| Crystal | System | Method | Remark | Segregation energy from a substitutional site in bulk Ru (negative if bound) [eV] |
|---|---|---|---|---|
| Ge at the (11-24)[1-100] symmetric tilt grain boundary in hcp Ru | substituting on the most compressed Ru site, one solute atom per 0.65 nm² | DFT-r2SCAN | this method missed its lab check | -0.17 |